Simulation summary

1. [Sn(H3SiO4)(OH)4(H2O)]- in aqueous media, octahedral, singlet, ligand bound by 1 O, protonated at O ×3; ligand, in any protonation state: silicate: B3LYP-D4/C-PCM with 12 explicit outer waters average distance between Sn and the ligand's coordinating O 2.083 angstrom, mean bond length ⟨Sn–OH⟩ 2.072 angstrom, mean tin–oxygen distance for inner-sphere water ligands 2.202 angstrom, number of H-bonds donated by the solute to the outer waters 6, number of H-bonds accepted from outer-shell waters 9